First-principles data

low quartz (SiO₂), complex of C on the O site and Zr on the Si site (C(O)–Zr(Si)), C1-symmetric defect with net charge +2 by r2SCAN meta-GGA => length of the defect's C-O bond 1.268 Å, total spin magnetic moment 0 μ_B
monoclinic HfO₂, complex of C on the O site and Mg on the Hf site (C(O)–Mg(Hf)), C1-symmetric defect at the 3-fold O site, q = -2 by PBEsol at r2SCAN's lattice => length of the defect's C-O bond 1.551 Å